formula  space group  theory  result
Mn₃Be₃S₂O₁₂  Ia3̄d, #230  r2SCAN+U  shear elastic modulus 118 GPa; elastic modulus (E) 293 GPa
GdSr₂TlTe₄  I4/mmm, #139  r2SCAN meta-GGA  V/N 36.2 Å³/atom